With r2SCAN+rVV10, we obtain for P4/nmm Bi2OS2(001) on R-3 La4Ti3O12(10-14) a work of separation W_sep of 0.701 J/m^2, a shortest distance across the interface of 2.27 angstrom and a dipole-induced potential shift at the interface of 0.198 eV. Calculations on Pt (100)/FeAs2 (101) with r2SCAN+rVV10 with HSE06 band edges (remark: this method failed a lab check: a barrier's change between two metals on one substrate) yield a Φ_Bn of 0.803 eV and a Φ_Bp of 0.520 eV. Calculations on an Au (001) coating on polar orthorhombic hafnia-structured HfO2 (210) with r2SCAN+rVV10 (remark: this method failed a lab check: a work of adhesion's change between two substrates) yield a work of separation W_sep of 0.960 J/m^2, a min(W_sep, 2γ_metal) of 0.962 J/m^2 and a wetting angle θ of 108 °. With r2SCAN+rVV10, we obtain for a ZrSi2 (010)/FeP2 (010) stack, lattice match 3 a shortest distance across the interface of 2.48 angstrom and a dipole-induced potential shift at the interface of -1.77 eV. With r2SCAN+rVV10 with HSE06 band edges, we obtain for GeSb2Te4 (0001)/cubic CdSe (111)A a valence band offset ΔE_v (positive if lower in the substrate) of 0.441 eV and a conduction band offset ΔE_c (positive if lower in the substrate) of -0.721 eV. Calculations on a hexagonal CdSe (10-10)/LaVO4 (010) stack, lattice match 3 with r2SCAN+rVV10 yield a work of separation W_sep of 0.450 J/m^2, a shortest distance across the interface of 2.30 angstrom and a dipole-induced potential shift at the interface of 0.506 eV. With r2SCAN+rVV10, we obtain for Fm-3m Pb(110) on Fm-3m PbSe(110) (remark: this method failed a lab check: work of separation) a work of separation W_sep of 0.593 J/m^2. Calculations on a Bi2Te2S (0001)/tetragonal HfO2 (101) stack with r2SCAN+rVV10 yield a work of separation W_sep of 0.321 J/m^2, a shortest distance across the interface of 3.23 angstrom and a dipole-induced potential shift at the interface of -0.210 eV. Calculations on a Na (100)/PtSi (100) stack, lattice match 2 with r2SCAN+rVV10 yield a work of separation W_sep of 1.66 J/m^2, a shortest distance across the interface of 2.71 angstrom and a contact potential of -2.50 eV. With r2SCAN+rVV10 with HSE06 band edges, we obtain for the 2D heterostructure LaOCl/WS2 a conduction band offset ΔE_c (positive if lower in the bottom layer) of 1.65 eV. Calculations on a CaPdF6 (01-12)/SiGe (110) stack with r2SCAN+rVV10 yield a work of separation W_sep of 3.44 J/m^2, a shortest distance across the interface of 1.59 angstrom and a dipole-induced potential shift at the interface of 1.49 eV. Calculations on a rhombohedral MoS2 (0001)/LaCuOSe (102) stack with r2SCAN+rVV10 yield a work of separation W_sep of 0.477 J/m^2, a shortest distance across the interface of 2.42 angstrom and a dipole-induced potential shift at the interface of 0.711 eV. Calculations on Imm2 Cu2SnTe3(010) on P2/c YTaO4(010) with r2SCAN+rVV10 yield a shortest distance across the interface of 2.77 angstrom and a dipole-induced potential shift at the interface of -0.0142 eV. With r2SCAN+rVV10, we obtain for a LaTaO4 (100)/KMgF3 (110) stack a work of separation W_sep of 0.939 J/m^2, a shortest distance across the interface of 2.41 angstrom and a dipole-induced potential shift at the interface of -0.0260 eV. With r2SCAN+rVV10, we obtain for an YPd3 (110)/Ba3Nb2O8 (01-12) stack, lattice match 2 (remark: this method failed a lab check: work of separation) a work of separation W_sep of 1.39 J/m^2. Calculations on the junction between CdSe and Zn0.4375Cd0.4375Mg0.125Se, coherently strained to (001)-oriented Zn0.125Cd0.875Se with HSE06 with spin–orbit coupling yield a conduction band offset ΔE_c (positive if lower in the first layer) of 0.382 eV, a valence band offset ΔE_v (positive if lower in the second layer) of 0.0217 eV, a calculated band gap E_g of the first layer of 1.37 eV and a calculated band gap E_g of the second layer of 1.78 eV.